When Nd3Co4Sn13 (space group Pm-3n, cubic) is calculated with DFT (r2SCAN), the N(E_F) including spin-orbit coupling is 0.36 per eV per atom.
We ran DFT (r2SCAN) on BaNi2Bi2 (space group C2/m) and found that its single-crystal elastic constant C11 is 72.0 GPa, its single-crystal elastic constant C12 is 27.6 GPa, its single-crystal elastic constant C13 is 38.9 GPa, its single-crystal elastic constant C22 is 104 GPa, its single-crystal elastic constant C23 is 60.8 GPa and its single-crystal elastic constant C33 is 88.6 GPa.
We ran DFT (r2SCAN) on Ba2Pt2Au (space group Immm, orthorhombic) and found that its L* is 71, its a* coordinate in CIELAB color space is 3, its color parameter b* is 3 and its metric chroma C*_ab is 4.
We ran DFT (r2SCAN) on Y3MgAg4 (space group P4/mmm, tetragonal) and found that its average Y Bader charge is 1.60 e, its average Mg Bader charge is 1.46 e and its average Ag Bader charge is -1.57 e.
We ran DFT (r2SCAN) on ScIr7 (space group Fm-3m) and found that its interband contribution to ε_2 at 3 eV is 15 and its interband contribution to ε_2 at 5 eV is 9.9.
We ran DFT (r2SCAN) on Co2NiCu (space group R3m, rhombohedral) and found that its total magnetic moment per atom is 0.00 Bohr magnetons per atom.
When KC6HO4Cl2·2H2O (space group P2_1/c, monoclinic) is calculated with r2SCAN+rVV10, the bulk modulus K is 23 GPa.
When V4CN (space group P2_1/c, monoclinic) is calculated with DFT (r2SCAN), the interband contribution to ε_2 at 3 eV is 21 and the interband contribution to ε_2 at 5 eV is 8.5.
When La3CuSiSe7 (space group P6_3, hexagonal) is calculated with r2SCAN+rVV10, the single-crystal elastic constant C11 is 103 GPa, the single-crystal elastic constant C12 is 34.8 GPa, the single-crystal elastic constant C13 is 41.3 GPa, the single-crystal elastic constant C33 is 94.0 GPa and the single-crystal elastic constant C44 is 31.2 GPa.
We ran hybrid DFT (HSE06) on CdAlNpO6 (space group P-31c, trigonal) and found that its theoretical energy band gap is 2.62 eV.
When SrCaAu4In2 (space group R-3m, rhombohedral) is calculated with DFT (r2SCAN), the N(E_F) including spin-orbit coupling is 0.40 per eV per atom.
When Mg14ZnBi (space group P-6m2, hexagonal) is calculated with DFT (r2SCAN), the bare intraband plasma frequency ħω_p is 4.86 eV, the lowest of the three principal unscreened plasma energies is 4.61 eV, the first (lowest) plasmon energy is 11.27 eV, the −ε_1/ε_2 at 633 nm is 1.9, the opaque-surface solar absorptance α_sol is 15 % and the daylight transmittance of a 10 nm film is 18 %.